First-principles data

r2SCAN+rVV10 predicts that tetragonal Ti3Te2 (I4/mmm, No. 139) has a net moment of 0.00 μB per atom.